Relaxed structures from a DFT study of interstitial H near the interface of SiO2 on the polar faces of 4H-SiC (model 3)

They can include metastable forms and reference structures, such as a clean host or a free molecule. Learned potentials proposed many of the starting structures, and made any amorphous part.

A periodic cell (C91H9O62Si119, net moment 1 μB), relaxed in r2SCAN:
281
Lattice="11.0972 0 0 -0.4268 11.089 0 -0.2774 0.1456 26.3739" pbc="T T T"
C 4.137 4.503 0.621
C 3.336 7.506 0.58
C 0.059 0.069 0.713
C 8.045 0.824 0.682
C 5.044 1.554 0.727
C 10.152 3.037 0.734
C 7.151 3.795 0.685
C 1.18 5.242 0.745
C 5.527 9.698 0.723
C 1.98 2.203 0.767
C 9.311 5.984 0.802
C 6.335 6.738 0.774
C 0.39 8.185 0.802
C 2.444 10.431 0.841
C 8.499 8.971 0.994
Si 9.793 1.286 1.269
Si 6.752 2.056 1.328
Si 3.733 2.769 1.266
Si 0.748 3.519 1.343
Si 8.868 4.263 1.335
Si 5.865 5.008 1.315
Si 2.894 5.76 1.266
Si 5.05 7.975 1.318
Si 10.238 9.449 1.334
Si 4.209 10.918 1.312
Si -0.084 6.475 1.365
Si 8.046 7.221 1.375
Si 2.074 8.674 1.375
Si 7.205 10.209 1.386
Si 1.639 0.554 1.615
C 9.751 1.29 3.198
C 6.744 2.043 3.214
C 3.737 2.777 3.186
C 0.766 3.515 3.236
C 8.872 4.248 3.227
C 5.874 4.996 3.206
C 2.905 5.749 3.181
C 5.033 7.962 3.212
C 4.183 10.91 3.221
C -0.079 6.473 3.252
C 8.028 7.21 3.265
C 2.07 8.681 3.263
C 10.192 9.438 3.256
C 7.18 10.191 3.266
C 1.628 0.555 3.406
Si 8.46 2.521 3.846
Si 5.452 3.273 3.835
Si 2.475 4.02 3.838
Si 4.603 6.234 3.841
Si 6.316 0.319 3.867
Si 3.355 1.062 3.899
Si 0.329 1.807 3.909
Si 10.582 4.752 3.867
Si 7.591 5.481 3.859
Si 1.629 6.96 3.873
Si 9.742 7.711 3.878
Si 6.747 8.448 3.864
Si 3.765 9.187 3.876
Si 0.781 9.895 3.935
Si 8.902 10.664 3.873
C 8.455 2.52 5.746
C 5.458 3.268 5.734
C 2.478 4.014 5.743
C 4.604 6.23 5.74
C 6.316 0.309 5.759
C 3.341 1.057 5.784
C 0.337 1.799 5.791
C 10.588 4.752 5.763
C 7.593 5.481 5.753
C 1.629 6.964 5.768
C 9.738 7.709 5.774
C 6.739 8.441 5.757
C 3.758 9.187 5.77
C 0.776 9.912 5.815
C 8.89 10.658 5.77
Si 1.625 0.563 6.414
Si 9.731 1.294 6.394
Si 6.741 2.034 6.366
Si 3.756 2.785 6.382
Si 0.773 3.525 6.394
Si 8.881 4.251 6.371
Si 5.881 4.994 6.365
Si 2.904 5.734 6.385
Si -0.079 6.478 6.395
Si 8.026 7.211 6.377
Si 5.032 7.949 6.384
Si 2.056 8.682 6.417
Si 10.161 9.426 6.42
Si 7.176 10.162 6.381
Si 4.186 10.907 6.398
C 6.737 2.028 8.249
C 1.62 0.562 8.31
C 9.733 1.288 8.272
C 3.749 2.781 8.265
C 0.776 3.521 8.284
C 8.888 4.255 8.252
C 5.877 4.994 8.25
C 2.897 5.734 8.276
C -0.075 6.485 8.287
C 8.031 7.212 8.262
C 5.026 7.944 8.272
C 2.049 8.686 8.308
C 10.161 9.429 8.313
C 7.174 10.151 8.27
C 4.177 10.902 8.28
Si -0.093 0.066 8.946
Si 8.025 0.791 8.88
Si 5.019 1.545 8.89
Si 2.055 2.291 8.933
Si 10.162 3.01 8.89
Si 7.171 3.76 8.851
Si 4.166 4.498 8.901
Si 1.193 5.247 8.921
Si 9.315 5.987 8.892
Si 6.324 6.721 8.879
Si 3.32 7.449 8.931
Si 8.459 8.925 8.933
Si 5.461 9.669 8.897
Si 2.473 10.411 8.933
Si 0.344 8.205 8.958
C 7.174 3.759 10.715
C 8.017 0.777 10.755
C 5.007 1.542 10.777
C 2.057 2.296 10.844
C 10.161 2.998 10.771
C 4.156 4.497 10.794
C 1.182 5.248 10.819
C 9.33 5.989 10.777
C 6.33 6.723 10.756
C 3.309 7.443 10.84
C 8.468 8.914 10.848
C 5.457 9.663 10.781
C 2.469 10.415 10.83
C -0.1 0.072 10.86
C 0.349 8.217 10.882
Si 6.734 2.026 11.309
Si 8.893 4.253 11.325
Si 5.887 4.992 11.317
Si 9.68 1.299 11.449
Si 0.75 3.523 11.428
Si 8.037 7.166 11.445
Si 5.036 7.932 11.393
Si 7.168 10.146 11.408
Si 4.185 10.898 11.416
Si 1.62 0.568 11.461
Si 3.773 2.787 11.486
Si 2.874 5.711 11.476
Si -0.076 6.485 11.478
Si 2.063 8.706 11.51
Si 10.162 9.445 11.534
C 6.727 2.002 13.123
C 8.916 4.263 13.146
C 5.867 4.996 13.133
C 1.62 0.599 13.347
C 0.719 3.529 13.31
C 5.041 7.898 13.259
C 7.153 10.118 13.286
C 4.205 10.888 13.307
C 9.626 1.307 13.381
C 2.861 5.691 13.424
C -0.056 6.495 13.402
C 8.042 7.118 13.367
C 2.093 8.733 13.449
C 3.804 2.791 13.47
C 10.167 9.469 13.5
Si 6.337 0.338 13.809
Si 4.626 6.159 13.824
Si 3.375 1.032 13.946
Si 0.253 1.807 13.867
Si 8.296 2.665 13.881
Si 5.659 3.314 13.911
Si 10.521 4.767 13.906
Si 7.547 5.278 13.892
Si 6.753 8.354 13.85
Si 9.723 7.691 14.032
Si 3.87 9.16 13.992
Si 8.789 10.666 14.028
Si 2.401 3.93 14.052
Si 1.655 7.009 14.051
Si 0.818 10.003 14.091
C 7.179 3.745 15.123
O 6.46 0.54 15.432
O 4.773 6.003 15.428
O 0.112 1.887 15.482
O 10.207 4.822 15.54
H 9.701 7.653 15.515
O 6.731 8.219 15.474
O 3.44 0.838 15.571
O 4.248 9.094 15.63
O 2.071 3.663 15.692
O 1.761 7.221 15.691
O 1.017 10.256 15.74
O 8.466 10.666 15.666
H 7.182 3.737 16.207
Si 1.042 2.67 16.542
Si 5.575 8.664 16.515
Si 7.113 11.061 16.496
Si 2.405 0.175 16.623
Si 4.654 5.972 17.016
Si 10.508 4.886 17.126
Si 1.832 6.792 17.252
O 6.308 9.885 17.304
O 1.731 1.469 17.361
O 7.917 1.134 17.541
O 0.043 3.454 17.544
O 5.285 4.556 17.469
O 0.541 5.927 17.512
O 3.138 5.906 17.518
O 5.281 7.407 17.506
O 2.701 10.521 17.85
O 9.311 5.447 18.069
O 1.795 7.858 18.472
O 6.899 3.165 18.941
Si 7.548 1.685 18.993
Si 5.53 4.019 18.972
Si 9.562 6.282 19.467
O 10.461 7.654 19.461
Si 2.569 10.502 19.464
O 4.337 3.125 19.596
O 6.51 0.688 19.75
O 5.659 5.412 19.763
Si 0.869 8.207 19.77
O 8.914 1.778 19.861
O 8.08 6.692 19.94
O 3.852 9.608 19.933
O 1.146 9.81 19.897
O 3.012 0.896 20.128
O 10.325 5.249 20.473
Si 6.625 6.397 20.578
O 5.882 7.832 20.654
Si 3.759 2.176 20.786
Si 4.779 8.934 21.08
O 1.298 7.615 21.24
Si 6.232 0.631 21.358
Si 8.966 1.84 21.469
O 4.971 1.585 21.695
O 2.799 3.058 21.751
O 5.552 10.18 21.806
O 6.911 5.454 21.897
O 9.267 3.335 21.964
Si 10.243 4.62 21.956
O 10.134 0.907 22.068
O 7.553 1.271 22.057
O 2.762 5.702 22.128
O 3.773 8.15 22.058
Si 2.454 7.282 22.333
O 0.597 4.264 22.561
Si 2.223 4.269 22.66
O 9.471 5.687 22.909
O 8.898 9.712 23.006
Si 7.868 5.894 23.116
O 7.585 7.476 23.081
Si 9.559 11.129 23.408
O 2.105 7.624 23.923
Si 8.197 8.635 23.987
O -0.071 11.097 24.085
O 2.683 4.171 24.226
H 10.148 7.725 24.374
O 9.009 0.62 24.549
O 7.496 5.203 24.521
O 6.272 0.217 24.714
O 7.444 2.576 24.67
O 5.238 3.919 24.665
O 4.155 6.317 24.746
O 4.305 8.954 24.652
O 9.4 8.029 24.901
O 6.983 9.088 24.936
Si 3.925 4.745 25.124
Si 3.327 7.696 25.059
Si 7.602 1.061 25.204
Si 6.764 3.927 25.211
Si 5.541 9.793 25.277
Si 0.878 0.423 25.552
O 1.412 1.994 25.712
O 1.8 10.569 25.776
H 4.762 1.676 26.003
H 9.905 3.215 26.009
H 0.851 5.373 26.02
H 9.035 6.146 26.085
H 6.1 6.883 26.053
H 0.156 8.338 26.086

A periodic cell (C91H9O62Si119, charge -1), relaxed in r2SCAN:
281
Lattice="11.0972 0 0 -0.4268 11.089 0 -0.2774 0.1456 26.3739" pbc="T T T"
C 0.061 0.101 0.632
C 4.129 4.481 0.617
C 3.325 7.487 0.56
Si 10.146 9.392 0.648
C 8.057 0.777 0.652
C 5.036 1.529 0.715
C 10.143 3.023 0.738
C 7.141 3.76 0.691
C 0.395 8.107 0.688
C 5.535 9.664 0.674
C 1.985 2.193 0.786
C 1.165 5.217 0.752
C 9.289 5.976 0.834
C 6.332 6.701 0.799
C 2.421 10.413 0.802
C 8.382 8.885 0.935
Si 9.796 1.259 1.255
Si 6.752 2.015 1.312
Si 3.728 2.747 1.273
Si 8.858 4.244 1.337
Si 5.854 4.975 1.319
Si 2.881 5.742 1.255
Si 5.042 7.951 1.299
Si 2.035 8.654 1.335
Si 4.195 10.884 1.274
Si 0.741 3.499 1.352
Si -0.098 6.458 1.376
Si 7.185 10.175 1.417
Si 8.021 7.177 1.479
Si 1.606 0.515 1.591
C 9.74 1.264 3.187
C 6.734 2.013 3.204
C 3.729 2.754 3.188
C 0.751 3.496 3.242
C 8.858 4.224 3.232
C 5.861 4.968 3.211
C 2.893 5.729 3.174
C 5.018 7.942 3.202
C 2.044 8.661 3.232
C 4.17 10.883 3.196
C -0.094 6.454 3.257
C 8.009 7.172 3.325
C 10.161 9.402 3.252
C 7.159 10.173 3.277
C 1.606 0.528 3.386
Si 8.453 2.49 3.835
Si 5.442 3.245 3.829
Si 2.462 4 3.83
Si 4.589 6.214 3.831
Si 3.737 9.164 3.85
Si 8.917 10.611 3.841
Si 6.301 0.293 3.86
Si 3.332 1.031 3.875
Si 0.314 1.778 3.894
Si 10.569 4.736 3.865
Si 7.578 5.45 3.879
Si 1.612 6.946 3.856
Si 9.738 7.726 3.869
Si 6.73 8.429 3.87
Si 0.712 9.858 3.887
C 8.44 2.5 5.741
C 5.444 3.247 5.731
C 2.464 3.997 5.738
C 4.59 6.211 5.735
C 6.295 0.292 5.755
C 3.325 1.036 5.769
C 0.322 1.778 5.783
C 10.573 4.732 5.764
C 7.575 5.453 5.768
C 1.613 6.947 5.76
C 9.722 7.681 5.784
C 6.721 8.423 5.764
C 3.74 9.167 5.754
C 0.765 9.893 5.8
C 8.868 10.644 5.766
Si 1.607 0.536 6.392
Si 9.715 1.269 6.38
Si 6.726 2.015 6.355
Si 3.74 2.764 6.366
Si 0.757 3.504 6.382
Si 8.867 4.229 6.367
Si 5.864 4.974 6.361
Si 2.887 5.719 6.373
Si -0.096 6.461 6.388
Si 8.014 7.191 6.372
Si 5.014 7.933 6.374
Si 2.036 8.669 6.397
Si 10.146 9.408 6.394
Si 7.163 10.148 6.371
Si 4.167 10.887 6.381
C 6.722 2.014 8.243
C 1.603 0.547 8.298
C 9.718 1.275 8.266
C 3.732 2.766 8.255
C 0.762 3.506 8.28
C 8.874 4.239 8.253
C 5.859 4.979 8.251
C 2.882 5.719 8.272
C -0.088 6.468 8.288
C 8.013 7.196 8.264
C 5.007 7.928 8.268
C 2.034 8.669 8.299
C 10.146 9.414 8.304
C 7.157 10.136 8.267
C 4.16 10.886 8.27
Si 7.156 3.748 8.844
Si 10.988 0.05 8.929
Si 8.01 0.777 8.867
Si 5.003 1.531 8.873
Si 2.038 2.274 8.918
Si 10.148 2.996 8.882
Si 4.15 4.484 8.891
Si 1.18 5.233 8.915
Si 9.3 5.974 8.887
Si 6.307 6.708 8.874
Si 3.303 7.435 8.923
Si 0.327 8.192 8.944
Si 8.445 8.911 8.92
Si 5.444 9.653 8.886
Si 2.453 10.396 8.915
C 8.001 0.768 10.744
C 7.159 3.753 10.711
C 10.979 0.062 10.849
C 4.991 1.532 10.761
C 2.041 2.285 10.834
C 10.146 2.99 10.766
C 4.142 4.487 10.79
C 1.173 5.239 10.822
C 9.315 5.98 10.779
C 6.314 6.712 10.757
C 3.294 7.431 10.839
C 8.453 8.902 10.842
C 5.439 9.648 10.775
C 2.448 10.403 10.815
C 0.332 8.207 10.874
Si 6.719 2.019 11.289
Si 8.878 4.244 11.321
Si 5.871 4.983 11.314
Si 1.601 0.557 11.443
Si 9.665 1.29 11.433
Si 0.737 3.514 11.42
Si 8.02 7.157 11.443
Si 5.019 7.918 11.395
Si 7.152 10.135 11.39
Si 4.164 10.888 11.389
Si 3.756 2.777 11.469
Si 2.868 5.701 11.479
Si -0.089 6.477 11.471
Si 2.044 8.696 11.495
Si 10.145 9.435 11.521
C 6.712 2 13.102
C 8.903 4.258 13.148
C 5.852 4.99 13.133
C 1.6 0.593 13.331
C 0.706 3.523 13.305
C 5.023 7.887 13.273
C 7.135 10.113 13.267
C 4.18 10.886 13.273
C 9.609 1.303 13.364
C 2.861 5.682 13.445
C -0.066 6.492 13.398
C 8.023 7.114 13.377
C 2.075 8.727 13.436
C 3.788 2.786 13.453
C 10.148 9.465 13.493
Si 6.311 0.333 13.765
Si 3.355 1.03 13.917
Si 0.235 1.801 13.854
Si 8.279 2.656 13.87
Si 5.642 3.303 13.898
Si 10.511 4.765 13.901
Si 7.532 5.269 13.893
Si 4.629 6.145 13.867
Si 6.735 8.357 13.852
Si 2.386 3.921 14.048
Si 1.648 7.002 14.046
Si 9.711 7.688 14.028
Si 3.848 9.166 13.967
Si 8.77 10.667 14.007
Si 0.802 9.998 14.076
C 7.157 3.731 15.12
O 6.404 0.537 15.384
O 3.419 0.861 15.542
O 0.086 1.881 15.469
O 10.212 4.837 15.538
O 4.849 5.953 15.48
H 9.697 7.655 15.513
O 6.695 8.265 15.481
O 4.213 9.151 15.604
O 8.436 10.695 15.643
O 2.052 3.647 15.687
O 1.78 7.21 15.686
O 1.013 10.252 15.725
H 7.162 3.723 16.205
Si 7.076 11.112 16.447
Si 1.014 2.66 16.532
Si 5.535 8.756 16.501
Si 2.401 0.18 16.595
Si 10.522 4.9 17.123
Si 4.705 6.055 17.075
Si 1.873 6.775 17.242
O 1.703 1.455 17.346
O 6.285 9.96 17.292
O 7.834 1.247 17.425
O 0.017 3.448 17.534
O 0.591 5.901 17.518
O 3.174 5.87 17.5
O 5.196 7.543 17.515
O 5.516 4.87 17.79
O 2.747 10.553 17.805
O 9.341 5.509 18.057
O 1.86 7.873 18.43
Si 7.56 1.682 18.934
O 7.033 3.206 19.03
Si 5.73 4.143 19.216
O 10.536 7.709 19.412
Si 2.601 10.572 19.417
Si 9.663 6.325 19.455
O 6.481 0.708 19.668
O 8.975 1.573 19.704
O 4.465 3.233 19.656
Si 0.94 8.261 19.725
O 1.175 9.874 19.823
O 3.846 9.657 19.915
O 3.085 0.98 20.044
O 8.212 6.727 20.012
O 5.997 5.288 20.32
O 10.486 5.286 20.398
O 5.935 7.954 20.427
Si 3.845 2.218 20.772
Si 6.792 6.626 20.76
Si 4.812 8.966 21.01
O 1.394 7.686 21.183
Si 6.275 0.634 21.292
Si 9.05 1.734 21.305
O 5.029 1.583 21.681
O 9.354 3.26 21.657
O 2.886 3.058 21.754
Si 10.33 4.523 21.815
O 5.583 10.194 21.754
O 10.2 0.823 21.928
O 7.618 1.265 21.931
O 3.889 8.079 21.979
O 2.753 5.696 22.076
O 7.075 6.49 22.346
Si 2.518 7.287 22.287
O 0.651 4.14 22.47
Si 2.259 4.258 22.636
O 9.544 5.487 22.812
O 9.028 9.666 22.926
Si 9.637 11.129 23.332
Si 8.192 6.068 23.43
O 2.159 7.631 23.86
O 0.434 0.263 23.976
O 2.695 4.193 24.204
O 8.746 7.333 24.22
Si 8.533 8.905 24.281
O 8.979 0.663 24.365
O 7.568 5.109 24.541
O 4.283 8.96 24.619
O 6.928 9.061 24.6
O 6.266 0.218 24.695
O 7.418 2.549 24.657
O 5.246 3.929 24.653
O 4.173 6.314 24.747
Si 3.334 7.69 25.04
Si 3.933 4.745 25.123
Si 7.622 1.036 25.157
Si 6.765 3.894 25.219
Si 5.559 9.771 25.196
O 9.612 9.47 25.316
Si 0.9 0.525 25.492
O 1.467 2.072 25.711
O 1.783 10.612 25.736
H 4.752 1.666 25.992
H 9.901 3.208 26.013
H 0.822 5.353 26.028
H 0.301 8.048 25.997
H 8.992 6.188 26.119
H 6.152 6.855 26.081
H 7.735 8.872 26.308

A periodic cell (C91H9O62Si119, charge -1), relaxed in r2SCAN:
281
Lattice="11.0972 0 0 -0.4268 11.089 0 -0.2774 0.1456 26.3739" pbc="T T T"
C 4.136 4.518 0.63
C 3.32 7.516 0.594
C 0.054 0.081 0.729
C 8.046 0.838 0.696
C 5.046 1.562 0.732
C 10.147 3.053 0.747
C 7.149 3.807 0.695
C 5.534 9.7 0.718
C 1.98 2.213 0.778
C 1.176 5.253 0.758
C 9.302 6.003 0.819
C 6.337 6.754 0.786
C 0.37 8.203 0.807
C 8.497 8.992 0.844
C 2.443 10.443 0.853
Si 9.79 1.295 1.274
Si 6.758 2.061 1.333
Si 3.733 2.778 1.268
Si 0.745 3.531 1.349
Si 8.865 4.288 1.342
Si 5.871 5.031 1.321
Si 2.887 5.773 1.274
Si 8.064 7.312 1.348
Si 5.051 7.987 1.317
Si 10.161 9.443 1.313
Si 4.218 10.917 1.308
Si -0.095 6.494 1.368
Si 2.051 8.688 1.377
Si 7.261 10.168 1.357
Si 1.631 0.56 1.625
C 9.749 1.301 3.208
C 6.742 2.054 3.223
C 3.737 2.787 3.192
C 0.764 3.526 3.245
C 8.869 4.259 3.238
C 5.873 5.007 3.214
C 2.903 5.759 3.191
C 5.03 7.972 3.217
C 4.183 10.918 3.223
C -0.082 6.485 3.261
C 8.026 7.221 3.266
C 2.064 8.692 3.27
C 10.198 9.451 3.265
C 7.174 10.204 3.264
C 1.628 0.566 3.418
Si 8.458 2.53 3.846
Si 5.453 3.284 3.835
Si 2.474 4.029 3.839
Si 4.603 6.247 3.841
Si 6.322 0.322 3.862
Si 3.356 1.07 3.897
Si 0.325 1.814 3.911
Si 10.579 4.765 3.868
Si 7.593 5.504 3.855
Si 1.624 6.972 3.873
Si 9.734 7.73 3.872
Si 6.753 8.462 3.855
Si 3.762 9.196 3.872
Si 0.771 9.903 3.936
Si 8.897 10.664 3.864
C 5.457 3.277 5.74
C 2.477 4.022 5.749
C 4.603 6.238 5.746
C 6.313 0.319 5.764
C 3.342 1.066 5.789
C 0.336 1.807 5.798
C 8.453 2.529 5.753
C 10.587 4.76 5.77
C 7.591 5.489 5.76
C 1.628 6.973 5.775
C 9.737 7.717 5.78
C 6.737 8.45 5.761
C 3.757 9.195 5.774
C 0.778 9.921 5.825
C 8.888 10.667 5.775
Si 1.625 0.57 6.412
Si 9.729 1.299 6.392
Si 6.739 2.041 6.364
Si 3.756 2.793 6.381
Si 0.771 3.533 6.393
Si 8.878 4.26 6.37
Si 5.882 5.003 6.363
Si 2.903 5.743 6.383
Si -0.081 6.488 6.393
Si 8.025 7.22 6.372
Si 5.033 7.959 6.381
Si 2.056 8.692 6.416
Si 10.16 9.434 6.415
Si 7.174 10.17 6.377
Si 4.187 10.916 6.396
C 1.619 0.569 8.316
C 9.732 1.294 8.277
C 6.736 2.034 8.254
C 3.748 2.787 8.27
C 0.776 3.527 8.29
C 8.887 4.261 8.258
C 5.877 5 8.256
C 2.897 5.74 8.281
C -0.076 6.491 8.292
C 8.03 7.219 8.266
C 5.025 7.95 8.276
C 2.049 8.692 8.313
C 10.161 9.435 8.318
C 7.173 10.158 8.274
C 4.176 10.908 8.284
Si -0.093 0.071 8.945
Si 8.024 0.797 8.879
Si 5.019 1.551 8.889
Si 2.054 2.297 8.932
Si 10.161 3.016 8.889
Si 7.171 3.767 8.851
Si 4.166 4.504 8.9
Si 1.192 5.254 8.921
Si 9.314 5.994 8.891
Si 6.324 6.728 8.878
Si 3.32 7.455 8.931
Si 8.459 8.931 8.93
Si 5.461 9.675 8.896
Si 2.472 10.417 8.932
Si 0.344 8.211 8.957
C 7.174 3.763 10.719
C 8.016 0.782 10.758
C 5.007 1.546 10.781
C 2.057 2.3 10.848
C 10.161 3.002 10.774
C 4.155 4.501 10.798
C 1.182 5.252 10.823
C 9.33 5.993 10.78
C 6.33 6.727 10.759
C 3.309 7.447 10.844
C 5.457 9.666 10.785
C 2.468 10.419 10.834
C -0.1 0.076 10.864
C 0.349 8.221 10.886
C 8.468 8.918 10.851
Si 6.734 2.03 11.309
Si 8.893 4.257 11.324
Si 5.887 4.996 11.316
Si 9.68 1.303 11.448
Si 0.75 3.527 11.429
Si 8.037 7.17 11.443
Si 5.036 7.936 11.393
Si 7.168 10.15 11.406
Si 4.185 10.901 11.415
Si 1.62 0.571 11.461
Si 3.772 2.791 11.485
Si 2.875 5.715 11.476
Si -0.077 6.489 11.478
Si 2.062 8.709 11.51
Si 10.162 9.448 11.532
C 6.727 2.004 13.124
C 8.917 4.266 13.148
C 5.868 4.998 13.134
C 1.62 0.601 13.35
C 0.719 3.53 13.314
C 5.041 7.899 13.262
C 7.152 10.119 13.286
C 4.204 10.889 13.309
C 9.626 1.309 13.383
C 2.862 5.692 13.429
C -0.055 6.497 13.405
C 8.043 7.12 13.368
C 3.804 2.793 13.474
C 2.094 8.734 13.453
C 10.167 9.471 13.502
Si 6.336 0.339 13.807
Si 4.628 6.16 13.826
Si 6.754 8.356 13.849
Si 3.375 1.033 13.948
Si 0.253 1.807 13.868
Si 8.297 2.667 13.881
Si 5.66 3.316 13.912
Si 10.521 4.769 13.907
Si 7.548 5.281 13.892
Si 9.724 7.693 14.032
Si 3.871 9.161 13.993
Si 8.789 10.667 14.026
Si 2.401 3.931 14.054
Si 1.656 7.01 14.053
Si 0.818 10.005 14.092
C 7.181 3.746 15.124
O 6.455 0.535 15.431
O 4.778 5.998 15.432
O 0.115 1.882 15.484
O 10.21 4.82 15.542
H 9.701 7.655 15.516
O 6.731 8.219 15.474
O 3.441 0.838 15.574
O 4.247 9.091 15.633
O 2.071 3.66 15.696
O 1.765 7.217 15.696
O 1.018 10.255 15.743
O 8.465 10.663 15.665
H 7.185 3.737 16.208
Si 1.043 2.665 16.544
Si 5.575 8.661 16.516
Si 7.11 11.057 16.492
Si 2.408 0.172 16.627
Si 4.665 5.965 17.02
Si 10.512 4.88 17.128
Si 1.84 6.783 17.255
O 6.308 9.882 17.304
O 1.732 1.465 17.364
O 7.912 1.135 17.529
O 0.039 3.445 17.545
O 5.298 4.549 17.473
O 0.554 5.911 17.514
O 3.148 5.899 17.52
O 5.287 7.402 17.506
O 2.706 10.517 17.852
O 9.317 5.446 18.068
O 1.798 7.848 18.473
O 6.922 3.158 18.947
Si 7.557 1.67 18.992
Si 5.548 4.008 18.977
Si 9.566 6.272 19.474
O 10.465 7.645 19.459
Si 2.58 10.488 19.468
O 4.358 3.101 19.587
O 6.509 0.677 19.74
O 8.931 1.726 19.844
O 5.668 5.399 19.767
Si 0.873 8.196 19.775
O 8.081 6.679 19.939
O 3.857 9.583 19.927
O 1.152 9.801 19.894
O 3.028 0.882 20.132
O 10.334 5.235 20.468
Si 6.636 6.373 20.6
O 5.873 7.799 20.668
Si 3.781 2.162 20.788
Si 4.779 8.912 21.088
O 1.298 7.603 21.239
Si 6.246 0.611 21.354
Si 8.994 1.784 21.455
O 4.991 1.569 21.696
O 2.837 3.056 21.752
O 5.558 10.162 21.791
O 9.309 3.281 21.924
Si 10.27 4.573 21.942
O 6.936 5.396 21.889
O 7.57 1.247 22.04
O 10.145 0.839 22.055
O 2.769 5.699 22.122
O 3.762 8.151 22.066
Si 2.448 7.276 22.347
O 0.628 4.224 22.532
Si 2.249 4.262 22.663
O 9.5 5.605 22.921
O 7.684 7.442 22.96
Si 7.899 5.859 23.104
O 8.885 9.708 23.08
Si 9.56 11.12 23.441
O 2.076 7.614 23.923
Si 8.181 8.572 23.992
O -0.064 11.11 24.1
O 2.692 4.18 24.229
H 10.057 7.506 24.237
O 9.024 0.691 24.542
O 7.501 5.209 24.519
O 6.311 0.188 24.718
O 7.405 2.577 24.675
O 5.237 3.958 24.667
O 4.209 9.012 24.669
O 4.132 6.346 24.751
O 9.4 7.886 24.834
O 6.826 8.937 24.757
Si 3.924 4.773 25.138
Si 3.29 7.719 25.077
Si 7.609 1.067 25.226
Si 6.761 3.94 25.224
Si 5.524 9.767 25.266
Si 0.867 0.432 25.575
O 1.409 2.006 25.722
O 1.794 10.584 25.788
H 4.769 1.686 26.008
H 9.901 3.229 26.022
H 0.845 5.387 26.033
H 9.037 6.167 26.102
H 6.099 6.903 26.065
H 0.109 8.338 26.088
